Compound & Symmetry & Case & Functional & Remark & Result \\
\hline
RhBO$_{3}$ & #167 & 600 K & r²SCAN & - & phononic part of the thermal conductivity for heat flow along the crystallographic a axis 28 W/(m K); lattice thermal conductivity along the b axis 28 W/(m K); phonon thermal conductivity parallel to c 25 W/(m K) \\
In$_{2}$GeS & #122 & 300 K & r²SCAN+rVV10 & - & phononic part of the thermal conductivity 8.4 W/(m K); isotope-pure lattice thermal conductivity (LTC) 8.5 W/(m K); lattice contribution to the thermal conductivity with 100 nm grains 4.1 W/(m K); thermal diffusivity of the lattice 5.8 mm²/s; isochoric volumetric heat capacity 1.43 MJ/(m³ K); heat-capacity-weighted anharmonic linewidth (% of frequency) 0.88 \\
BaTi$_{6}$O$_{13}$ (barium hexatitanate) & #2 & 300 K & r²SCAN & - & phononic part of the thermal conductivity for heat flow along the crystallographic a axis 2.4 W/(m K); lattice thermal conductivity along the b axis 2.4 W/(m K); phonon thermal conductivity parallel to c 2.2 W/(m K) \\
AgZnCr$_{4}$Se$_{8}$ & #216 & 300 K & r²SCAN & metallic, and in good metals electrons carry most of the heat; the lattice part leaves out scattering by electrons, so may be too high & phononic part of the thermal conductivity 5.9 W/(m K); isotope-pure lattice thermal conductivity (LTC) 6.0 W/(m K); lattice contribution to the thermal conductivity with 100 nm grains 2.9 W/(m K); thermal diffusivity of the lattice 3.2 mm²/s; isochoric volumetric heat capacity 1.83 MJ/(m³ K); heat-capacity-weighted anharmonic linewidth (% of frequency) 0.95 \\
MgInVO$_{4}$ & #91 & 600 K & r²SCAN+U & - & phononic part of the thermal conductivity for heat flow along the crystallographic a axis 7.8 W/(m K); lattice thermal conductivity along the b axis 7.8 W/(m K); phonon thermal conductivity parallel to c 8.3 W/(m K) \\
Ti$_{3}$Rh$_{5}$ & #55 & 600 K & r²SCAN & metallic, and in good metals electrons carry most of the heat; the lattice part leaves out scattering by electrons, so may be too high & phononic part of the thermal conductivity for heat flow along the crystallographic a axis 2.7 W/(m K); lattice thermal conductivity along the b axis 1.9 W/(m K); phonon thermal conductivity parallel to c 2.2 W/(m K) \\
AgMg$_{2}$AlS$_{4}$ & #121 & 600 K & r²SCAN & - & phononic part of the thermal conductivity 1.7 W/(m K); isotope-pure lattice thermal conductivity (LTC) 1.7 W/(m K); lattice contribution to the thermal conductivity with 100 nm grains 1.3 W/(m K); thermal diffusivity of the lattice 0.91 mm²/s; isochoric volumetric heat capacity 1.82 MJ/(m³ K); heat-capacity-weighted anharmonic linewidth (% of frequency) 5.3 \\
La$_{3}$InCrS$_{7}$ & #1 & 300 K & r²SCAN & - & phononic part of the thermal conductivity 0.69 W/(m K); isotope-pure lattice thermal conductivity (LTC) 0.69 W/(m K); lattice contribution to the thermal conductivity with 100 nm grains 0.59 W/(m K); thermal diffusivity of the lattice 0.43 mm²/s; isochoric volumetric heat capacity 1.61 MJ/(m³ K); heat-capacity-weighted anharmonic linewidth (% of frequency) 4.1 \\